an O vacancy near the interface of SiO2 on Si3N4 (model 2), 2.2 Å into the amorphous SiO2 from interface 1, at a site bonded to 2 Si by HSE06 (remark: one site in one model; this method missed its lab check) -> vertical defect level above the valence band edge of amorphous Si₃N₄, charge state -1 to 0 2.66 eV, lattice relaxation energy following the vertical -1 → 0 transition 1.47 eV, mass-weighted distortion ΔQ (0/-1) 4.7 amu^½ Å